Simulation summary

[harmonic transition-state theory on RPBE//rev-vdW-DF2] *CH3CHCH2 → *CH3CCH2 + *H on the N/Ti-terminated TiN(100) facet: log10 kb (s⁻¹ per site, unit coverages) at 300 °C = 7.4, log10 of the fraction of gas-phase collisions with the surface that lead to reaction at 300 °C = -18.3
[r2SCAN+rVV10] Ti adatom on freestanding monolayer 1T-ZrSe2 (remark: depends on the cell's size; not checked against measurements): binding energy of the free neutral atom to the sheet (positive if bound) = 4.39 eV
[B2GP-PLYP-D3(BJ)//ωB97X-D3(BJ)] gas-phase dissociative ionization e⁻ + Mo(EtCp)(CO)2 → Mo(CO)2 + EtCp⁺ + 2 e⁻ (remark: not checked against measurements; a ground state's spin is unsure): thermodynamic energy threshold E_thr at 0 K = 12.46 eV
[TASK on r2SCAN+rVV10 geometries] ferroelectric Pca2_1 Hf0.5Zr0.5O2(111) film sandwiched between Ru(0001) electrodes under short-circuit conditions, 6 cation planes thick, ordered alloy, hcp Ru strained to fit the film, abrupt single-domain model, polarization counted from cubic fluorite, with 1/2 O added and 1/2 H added for each outermost cation at its top interface, polarized away from the top interface (remark: not checked against measurements): ΔΦBn (top interface, vs. stoichiometric interface) = 0.58 eV
[rev-vdW-DF2] H2 adsorbed on F-precovered Ir(111) with 13.6 F atoms per nm², A = 1.03 nm² (remark: this method missed its lab check on clean surfaces; it binds differently on the clean surface): E_ads − E_ads(clean surface), positive if weaker = -0.81 eV
[r²SCAN] Mo2C (Pbcn), Al diffusing by the vacancy mechanism, on the Mo site, paired with a V_Mo, axes a < c < b (remark: this method missed its lab check): Q at fixed vacancy concentration = 2.52 eV
[r²SCAN] an O vacancy near the interface of amorphous Hf0.5Zr0.5O2 on amorphous SiO2, 3.1 Å into the amorphous SiO2 from interface 1, at a site bonded to 2 Si (remark: one site in one model; shallow levels aren't counted): stable charge state at the a-Hf0.5Zr0.5O2 VBM = 2 e, stable defect charge for the Fermi level at the bottom of the conduction band of amorphous Hf0.5Zr0.5O2 = 0.00 e
[GGA-PBEsol] SiO2(101) (α-cristobalite, 4.9 single silanols/nm²), band of the bend of CH bonded to two C and Hf (the 2nd highest in wavenumber of 6 such; one mode per cell) at the reacting site after the step O-Hf(C5H5)(NMe2)2* → O-HfH(C5H5)(NMe2)* + MeN=CH2 (earlier: HfCp(NMe2)3 binds at O-H and loses NMe2 as HNMe2), simulation cell of 1.6 nm² (remark: not checked against measurements; the product may have lower forms; rough, from few k-points): IR intensity per cell summed over both in-plane directions = 0.5 km/mol
[ωB97M(2)//PBE0-D3(BJ)] gas-phase reaction ZrBr3 → ZrBr2 + Br (remark: not checked against measurements; a ground state's spin is unsure): bond dissociation enthalpy (BDE) at 298 K = 443.4 kJ/mol
[r²SCAN] interstitial O in amorphous InGaZnO4 of low density (4.75 g/cm³), at a site where it rests at charge 0 as a peroxide ion, with O bonded to Ga at 1.91 Å, Zn at 2.03 Å, and O bonded to Ga at 1.89 Å, Zn at 2.20 Å (remark: a learned potential made the glass; not checked against measurements, and a related check on crystals missed; one site in one model): charge-state transition level (0/−2) referenced to the VBM = 0.73 eV
[binary-encounter-Bethe (BEB) theory on Hartree-Fock orbitals with an ωB97M-V threshold] gaseous As(vinyl), name: vinylarsenic (remark: not checked against measurements): maximum total ionisation cross section by electron impact = 8.83 Å², position of the maximum in the electron ionisation cross-section = 63 eV
[RPBE on r2SCAN geometries] H-passivated Si0.5Ge0.5(100)-2×1 (one H on every dimer atom) after an uptake of 3.3 HCl/nm², recoil ejection of GeH2 from the surface, GeH2 recoiling as a unit along the outward normal, bound to the surface by 2 Ge–Ge bonds, its Ge initially 3.37 Å below the uppermost atom, 1.22 nm² supercell at 0 K (remark: not checked against measurements): frozen-geometry removal energy E_rem of neutral GeH2 = 3.33 eV
[r²SCAN] amorphous In-Ga-Zn oxide (In:Ga:Zn = 2:2:1), Ga atom (neighbours O at 1.80, 1.81, 1.93 and 1.99 Å; nearest metal Zn at 2.96 Å; 2.63 Å from the defect) at interstitial H (charge +1; as a hydroxyl; nearest metals In at 2.6 Å, Ga at 2.6 Å, In at 2.7 Å, Ga at 2.7 Å and Ga at 3.0 Å) (remark: such values missed their lab check; a learned potential made the glass): ⁷¹Ga NMR quadrupolar coupling parameter C_Q = -39.5 MHz, EFG asymmetry parameter η = 0.29
[r2SCAN+rVV10//rev-vdW-DF2] the reaction CHCHCCHCHCHC* → CCHCHCHC* + C2H2* on Rh(111) (remark: not checked against measurements; the slab's lower magnetic state isn't used): reaction energy E_rxn, non-interacting separate adsorbates = -0.06 eV
[r2SCAN+rVV10] Cl/Si(001)-(2×1) with ε∥ = +1.5%, reaction H2(g) + Cl* → H* + HCl(g) (exchange with a surface group; the two bonds swap partners) at a surface Si atom, surface supercell of 2.44 nm²: bond distance of the new H-Si bond in the product state = 1.49 Å
[ωB97M(2)//PBE0-D3(BJ)] gas-phase reaction Al(C2H5)2(EtCp) → Al(EtCp) + CH3CH2CH2CH3 (remark: not checked against measurements): reaction enthalpy at 298 K = 9.8 kJ/mol
[PBE0-D3(BJ)] gaseous Ag(iPr-fmd), iPr-fmd: N,N'-diisopropylformamidinato: dipole moment μ = 1.56 D, energy of the highest occupied molecular orbital = -5.28 eV, computed ΔE_HOMO-LUMO = 3.18 eV, vibrational zero-point energy = 563.6 kJ/mol, S° at T = 298 K = 474 J/(mol K), harmonic wavenumber of the strongest infrared band = 1626 cm⁻¹
[ωB97M-V//ωB97X-D3(BJ)] gas-phase dissociative electron attachment e⁻ + Al(vinyl)Cl2 → Al(vinyl)Cl⁻ + Cl (remark: not checked against measurements): thermodynamic energy threshold E_thr at 0 K = 3.45 eV
[r2SCAN on r2SCAN+rVV10 geometries] adsorbate-free Cu (111) facet, surface Cu atom (bonded to 9 Cu, and to Si of the adsorbate; level with the adsorbate-free surface's top heavy atom; one of 3 alike) beside reacted SiI4 (split into ISi (on Cu) and 3 × I (on Cu)), coverage = 1.14/nm2 (remark: other products may be lower): atoms-in-molecules (AIM) charge on Cu in the ground state = -0.14 e, Bader charge on Cu in the core-hole state, including the charge of the hole = 0.39 e
[r²SCAN] amorphous In-Ga-Zn-O (In:Ga:Zn = 2:1:2), O atom (bonded to 3 In and 1 Zn; 3.80 Å from the defect) at interstitial H (charge -1; as a hydroxyl; nearest metals Ga at 2.3 Å, In at 2.4 Å, In at 2.6 Å, Zn at 2.7 Å and In at 2.9 Å) (remark: such values missed their lab check; a learned potential made the glass; metals trap two of the electrons, and in HSE06 such forms are almost never as stable as charge +1): C_Q(¹⁷O) = 2.39 MHz, EFG asymmetry parameter η = 0.58
[transition-state theory on optB88-vdW//r2SCAN+rVV10] bare W(110), SiH2I2 adsorbed on a full inhibitor layer of butanethiol (bound by BuSH → C4H9* + S* + ½ H2; 2.7 per nm²), 1.48 nm² cell (remark: not checked against measurements; with estimated vibrations): log10 of the rate constant for non-dissociative desorption in s⁻¹ at 250 °C = 11.3, log10 of the rate constant for non-dissociative desorption in s⁻¹ at 400 °C = 12.6
[CCSD(T)//PBE0-D3(BJ)] the gas-phase reaction MnCp(CO)2(OH2) → MnCp(CO)2 + H2O (remark: a ground state's spin is unsure; a large T1 diagnostic): bond dissociation enthalpy (BDE) at 298 K = 81.3 kJ/mol
[optB88-vdW//rev-vdW-DF2] reaction Ni(iPr-amd)2* → Ni(CH3CH(CH2)NC(CH3)NCH(CH3)CH3)(iPr-amd)* + H* on Al/Ni-terminated NiAl(110) precovered with 21.9 Ni per nm², 1.64 nm² cell, iPr-amd: N,N'-diisopropylacetamidinate (remark: the same calculation in rev-vdW-DF2 missed its lab check on clean surfaces' barriers; the barrier may be far too high, as the path may not begin at the reactant's lowest pose; the clean surface was searched harder than the layer; it binds differently on the clean surface): change in transition-state energy from the clean surface, with both energies relative to the gas = -1.71 eV
[GGA-PBEsol] wurtzite GaN with In on 33.3% of the cation sites, (0001) film at -1% biaxial strain, one quasi-random Ga32In16N48 cell (remark: the same calculation in r2SCAN+rVV10 missed its lab check): ε∞,⊥ = 6.76, high-frequency dielectric constant parallel to the c axis = 7.05
[CCSD(T)//ωB97X-D3(BJ)] gaseous BBrI, name: bromoiodoboron: adiabatic ionisation energy = 6.94 eV
[ωB97M-V/SMD//B3LYP-D4 with no outer waters] aqueous conversion of [Cd(OH)3(H2O)]⁻ (distorted tetrahedral, singlet) to [Cd(OH)3]⁻ (trigonal planar, singlet), balanced with H2O(l) (remark: not checked against measurements): standard Gibbs free energy change at 25 °C = 2.3 kJ/mol
[r2SCAN+rVV10//rev-vdW-DF2] *Al(CH2CHCH2)Cl2 → *Al(CH2CHCH2)Cl + *Cl on the Al/Rh-terminated RhAl(110) facet (remark: the same calculation in rev-vdW-DF2 missed its lab check): activation energy from the adsorbed reactant = 0.20 eV, transition-state energy relative to the gas-phase reactant = -2.67 eV
[ωB97X-D3(BJ)] gaseous FeF2, name: iron difluoride: harmonic vibrational wavenumber (mode 1 of 4, in increasing order) = 138 cm⁻¹, harmonic vibrational wavenumber (mode 2 of 4, in increasing order) = 145 cm⁻¹, harmonic vibrational wavenumber (mode 3 of 4, in increasing order) = 604 cm⁻¹, harmonic vibrational wavenumber (mode 4 of 4, in increasing order) = 748 cm⁻¹
[scalar-relativistic r2SCAN] single gas-phase pair of neutral Kr and Nb atoms, spin-polarized (unrestricted), lowest state found: net number of unpaired electrons at 0.7 Å = 3, net number of unpaired electrons at 0.8 Å = 3, net number of unpaired electrons at 0.9 Å = 3, net number of unpaired electrons at 1 Å = 3, net number of unpaired electrons at 1.1 Å = 1, net number of unpaired electrons at 1.2 Å = 1
[HSE] monoclinic HfO2 (P21/c), point defect Cr_Hf, overall spin moment 3 μB when the defect charge is -1, 4 μB when it is -2 (remark: one vibration describes it poorly; such barriers missed their lab check, and real ones can be far lower): classical e⁻ capture barrier (CCD curve crossing, q_initial = -1) = 0.01 eV, Marcus-theory energy barrier to electron capture, initial charge -1 = 0.05 eV
[r2SCAN+rVV10] pseudomorphically strained Ag thin film on an adsorbate-free W-terminated WC(0001) substrate: in-plane biaxial strain relative to the film's own bulk fcc (111) (positive = tensile) = 0.8 %
[r2SCAN + T-matrix and Boltzmann transport] bixbyite In2O3 (Ia-3), Sn on In's site, S6-symmetric In site, charge +1, no free-carrier scattering (remark: this method missed its lab check on dopants that give free carriers; the defect's scattering is probably a little low): defect concentration nd that lowers κL by 10% at room temperature = 9e+20 cm⁻³